Calculated properties

Task: estimate the DFT-PBEsol result for a neutral Hf antisite on the Ga site (Hf_Ga) in Hf4GaSnN2 in P-6m2 (32-atom supercell, referenced to the pure elements) (remark: doubtful).
Answer: ΔEf 1.59 eV

Q: What does DFT-r2SCAN give for a neutral Pt vacancy (V_Pt) (site 3 of 3) in La2Pt4Ga3Si in C222 (30-atom supercell, referenced to the pure elements)?
A: The ΔEf is 2.94 eV.

Task: estimate the SCAN+rVV10 result for a neutral Ta antisite on the Nb site (Ta_Nb) in Ca3TaNb3N8 in R-3m (30-atom supercell, referenced to the pure elements) (remark: doubtful: it includes the strain energy of another functional's geometry).
Answer: ΔEf -0.16 eV

Q: What does DFT-r2SCAN give for a neutral Ga vacancy (V_Ga) in Sc4RuInGa2 in R-3m (32-atom supercell, referenced to the pure elements)?
A: The ΔEf is 1.54 eV.